When an O atom (bonded to 1 In and 2 Ga; 3.24 Å from the defect) at interstitial H (charge +1; as a hydroxyl; nearest metals Zn at 2.4 Å, In at 2.5 Å, Zn at 2.6 Å, In at 2.7 Å and Ga at 3.0 Å) in amorphous In-Ga-Zn oxide (In:Ga:Zn = 4:2:3) is calculated with HSE06 on r2SCAN geometries (remark: such values missed their lab check; a learned potential made the glass), the C_Q(¹⁷O) is 5.30 MHz.

We ran HSE06 on r2SCAN geometries on an O atom (bonded to 2 Ga and 1 Zn; 3.92 Å from the defect) at interstitial H (charge -1; as H on metal; nearest metals Zn at 1.7 Å, Zn at 1.8 Å, Zn at 3.5 Å, Ga at 3.6 Å and In at 3.7 Å) in low-density non-crystalline InGaZnO<sub>4</sub> (mass density 5.24 g/cm³) (remark: such values missed their lab check; a learned potential made the glass; usually not the lowest form at this charge; includes a lasting rearrangement of the glass) and found that its C_Q(¹⁷O) is 4.37 MHz.

We ran DFT (r2SCAN) on an O atom (bonded to 2 In, 1 Ga and 1 Zn; 3.71 Å from the defect) at interstitial H (charge +1; as a hydroxyl; nearest metals Ga at 2.5 Å, In at 2.7 Å, In at 3.0 Å, In at 3.3 Å and Zn at 3.5 Å) in amorphous In-Ga-Zn oxide (In:Ga:Zn = 2:1:1) (remark: such values missed their lab check; a learned potential made the glass) and found that its C_Q(¹⁷O) is -1.70 MHz and its asymmetry η<sub>Q</sub> of the quadrupole coupling tensor is 0.51.

We ran HSE06 on r2SCAN geometries on an O atom (bonded to 4 Ga; 3.28 Å from the defect) at an O vacancy (charge +2; the missing O was bonded to 4 Ga; nearest metals Ga at 2.1 Å, Ga at 2.2 Å, Ga at 2.3 Å, Ga at 2.4 Å and Ga at 3.3 Å) in amorphous Ga<sub>2</sub>O<sub>3</sub> (a-Ga<sub>2</sub>O<sub>3</sub>) (remark: such values missed their lab check; a learned potential made the glass) and found that its C_Q(¹⁷O) is -1.46 MHz.

When an O atom (bonded to 1 In, 1 Ga and 2 Zn at 1.87 to 2.17 Å) in amorphous mixed oxide of indium, gallium and zinc in the atomic proportions 3:1:2 (pristine, quenched model 3) is calculated with LAK on r2SCAN geometries (remark: such values missed their lab check; a learned potential made the glass), the C_Q(¹⁷O) is 2.16 MHz.